At the HSE06 level, Y4SbBi3 in P2/c shows a near-Fermi-level density of states (DOS, window half-width ≈ 0.4 eV) of 0.101 states/eV per atom.

According to HSE06, AuCuInIrSc$_4$ in #10 has a near-Fermi-level density of states (DOS, window half-width ≈ 0.4 eV) of 0.454 states/eV per atom and a ΔH$_{mix}$ relative to Sc$_4$IrCu$_2$In (R$\bar{3}$m) and Sc$_4$IrAu$_2$In (R$\bar{3}$m) of -1.551 meV per atom.